First-principles data

Task: estimate the DFT (PBEsol) result for F at the asymmetric 104° grain boundary (2 -3 5)/(-1 0 -1) in MnP-type NiSi (lowest-lying configuration found, 3.16 solute atoms nm⁻²) (remark: not checked against measurements; the solute changed the boundary's structure; may depend on the cell's size).
Answer: mean energy of segregation per solute atom from its most stable position in bulk NiSi (negative if exothermic) -3.14 eV